Crystal; Symmetry; Method; Remark; Result
Bi2Sr2RbCs; P4mm; r²SCAN+rVV10; -; energy of formation -0.88 eV per atom
SnAuBa; Imm2; DFT-r2SCAN; -; "states at the Fermi level per eV per atom of its element (Ba 5d) 0.33; states at the Fermi level per eV per atom of its element (Au 5d) 0.034; states at the Fermi level per eV per atom of its element (Sn 5s) 0.042; states at the Fermi level per eV per atom of its element (Sn 5p) 0.24"
SnInSr2N; P21/m; r²SCAN+rVV10; -; "wavelength (dip in reflectance) 710 nm; reflectance (dip in reflectance) 38 %"
K4Er(P3O9)2Cl·3H2O; P63/m; DFT-HSE06; 4f levels left out; calculated band gap 6.49 eV
TlGaUCl6; P-31c; r²SCAN+U; -; "hole mass (in the ab plane) 1.2 m_e; hole mass (along c) 2.2 m_e"
Ca2Mg3Pt2Ga; Cm; DFT-r2SCAN; -; "absorption of a small sphere in water (400 to 700 nm) 27 μm²/μm³; absorption of a small sphere in water (700 to 1350 nm) 5.2 μm²/μm³"
Sn4HgCs3; Pmmn; DFT-r2SCAN; -; "states at the Fermi level per eV per atom of its element (Hg 5d) 0.016; states at the Fermi level per eV per atom of its element (Sn 5s) 0.009; states at the Fermi level per eV per atom of its element (Sn 5p) 0.56"
Zn16Sc2Si; R3m; DFT-r2SCAN; -; "wavelength (dip in reflectance) 700 nm; reflectance (dip in reflectance) 58 %"